Simulation summary

At the RPBE on rescaled r2SCAN geometries level, a free-standing 0.85 nm diameter [2-1-10] nanowire of Al3Ir (P63/mmc) (16 atoms per repeat, as Al12Ir4, 300 K, current along the wire) (remark: not checked against measurements; partly reconstructed from the ideal cut) shows a ballistic Landauer conductance of 3.16 G₀, a ballistic conductance per unit area of 0.418 ×10¹⁵ S/m², a ratio of ballistic conductance per cross-sectional area to that of the bulk of 1.62 and a σ/σ_bulk (same constant τ) of 1.81.